DFT results

* Sr(OH)F in Pmn2_1, No. 31: DFT-HSE06 computed bandgap energy 6.5 eV
* BaPbO2 in C2/c: G0W0 with spin-orbit coupling computed bandgap energy 3.0 eV
* CaCu2SiSe4 in I222, No. 23: DFT-HSE06 computed bandgap energy 1.0 eV
* Ba(SeH)I in P2_12_12_1, No. 19: r²SCAN+rVV10 computed bandgap energy 3.3 eV
* TaWSe2S2 in P-6m2: DFT-r2SCAN computed bandgap energy 0.0 eV
* Li7TaO6 in R3: DFT-HSE06 computed bandgap energy 6.1 eV
* HgSbAsS4 in P1: DFT-HSE06 computed bandgap energy 1.8 eV
* K2MgF4 (potassium magnesium fluoride) in I4/mmm, No. 139: DFT-HSE06 computed bandgap energy 8.9 eV